First-principles data

At the r²SCAN+rVV10 level, a single Fe adatom at a close-packed step of V(110) (remark: this method missed its lab check on barriers; the adatom is metastable, as it's lower once it enters or rearranges the surface; functionals disagree on its spin) shows an upper-terrace surface diffusion activation energy, hop mechanism of 0.126 eV, a migration barrier along the step bottom, by hopping of 0.300 eV, a step-descent barrier by hopping, from the upper step edge of 1.287 eV, a ΔEES for the hopping mechanism, ETS(descent) − ETS(terrace) of 1.366 eV, a step-edge exchange barrier for downward transport, referenced to the adatom at the upper edge of 0.327 eV and a ΔEES for the exchange mechanism, ETS(descent) − ETS(terrace) of 0.406 eV.